DFT results

Q: What does PET-OMAD-S+D3(BJ) (machine-learned potential) give for rhombohedral ordered InSe0.5S0.5 [R3m]?
A: The formation energy is -0.50 eV per atom.

Q: What does rVV10 give for corundum-type Ga2O3 (remark: doubtful: it includes the strain energy of another functional's geometry)?
A: The formation energy is -1.94 eV per atom.
In experiments on Ga2O3 (C2/m), the formation enthalpy is -1083.5 kJ/mol (298 K).